Calculated properties

| crystal | space group | functional | result |
|---|---|---|---|
| intermetallic SrRuAl₂ | Cmcm | M06-SX | density of states within about 0.2 eV of the Fermi level 0.447 states/eV per atom |
| ScFe3B2 | P6/mmm | r2SCAN | density of states within about 0.2 eV of the Fermi level 0.474 states/eV per atom; spin polarisation near the Fermi level -51.80 %; largest spin moment on one atom 1.929 μB |